Simulation summary

[DFT-PBE] Fe3Zn (Pm-3n, no. 223): formation energy = 0.11 eV per atom
[DFT-PBEsol] K2CdZnF6 (Fm-3m): formation energy = -2.48 eV per atom
[DFT-PBE] NaLiSi (P4/nmm, no. 129): formation energy = 0.04 eV per atom
[r2SCAN+U] Rb7Mn2F11 (Cmmm, no. 65): formation energy = -2.92 eV per atom
[DFT (r2SCAN)] Mn2NH2 (C2/m, no. 12): formation energy = -0.21 eV per atom
[r2SCAN+rVV10] Rb2CuNiCl6 (I4/mmm): formation energy = -1.52 eV per atom
[DFT (r2SCAN)] UGeTe (P4/nmm): formation energy = -0.71 eV per atom
[DFT (r2SCAN)] CaEuTi2O6 (Cmmm, no. 65): formation energy = -3.44 eV per atom
[DFT-PBE] Nb2IrB2 (Pnnm, no. 58): formation energy = -0.71 eV per atom
[DFT (r2SCAN)] HfHg2 (I4/mmm, no. 139): formation energy = -0.02 eV per atom
[r2SCAN+U] V4HO5 (C2, no. 5): formation energy = -2.08 eV per atom
[DFT (r2SCAN)] NaAlGe2O6 (R3): formation energy = -2.16 eV per atom
[DFT (r2SCAN)] Ni5PtAl4 (R-3m, no. 166), spin-paired calculation: formation energy = -0.61 eV per atom
[DFT-PBE] Tb2Mo4Al3B6 (R-3m, no. 166): formation energy = -0.58 eV per atom
[DFT (r2SCAN)] K4Mn3NiP4 (P-42m, no. 111): formation energy = -0.58 eV per atom
[r2SCAN+rVV10] Sn5I12 (P312): formation energy = -0.47 eV per atom
[r2SCAN+rVV10] pašavaite (Pd3Pb2Te2): formation energy = -0.40 eV per atom
[DFT (r2SCAN)] LiErMg3O5 (Imm2, no. 44): formation energy = -3.04 eV per atom
[hybrid DFT (HSE06)] K2SnO2 (P212121): formation energy = -1.39 eV per atom
[HSEsol] Cs2NaBiCl6 (Fm-3m, no. 225): formation energy = -1.73 eV per atom
[DFT (r2SCAN)] ThFe2Si2 (Fmmm), no spin: formation energy = -0.25 eV per atom
[DFT (r2SCAN)] Ca8Ni (P-6m2, no. 187): formation energy = 0.00 eV per atom
[DFT (r2SCAN)] NiHf2N2 (I4/mmm): formation energy = -1.56 eV per atom
[r2SCAN+U] Mn3InO5 (R3m, no. 160): formation energy = -1.98 eV per atom